## alpha-quartz silica, (V_O + As_Si) complex, net spin 0 μB at charge +1 and 1 μB at charge 0, in a metastable form at charge 0
r2SCAN results
remark: one vibration describes it poorly; such values missed their lab check
Huang Rhys factor (charge +1, from the geometry of charge 0): 79
effective phonon energy (charge +1, along the +1/0 configuration coordinate): 32 meV
effective phonon energy (charge 0, along the +1/0 configuration coordinate): 18 meV
emission width at 0 K (hole capture at charge 0): 0.54 eV

## beta-silicon nitride (P6₃/m), Ge_N center, on the N site with 3 Si neighbours at a mean 1.73 Å, net spin 0 μB at charge +3 and 1 μB at charge +2, in a metastable form at charge +3
DD-r2SCAN results
remark: a lower electronic state was found; one charge is never the lowest (negative U); one vibration describes it poorly; such values missed their lab check
Huang Rhys factor (charge +3, from the geometry of charge +2): 31
effective phonon energy (charge +3, along the +3/+2 configuration coordinate): 37 meV
Huang Rhys factor (charge +2, from the geometry of charge +3): 45
effective phonon energy (charge +2, along the +3/+2 configuration coordinate): 39 meV
emission width at 0 K (electron capture at charge +3): 0.49 eV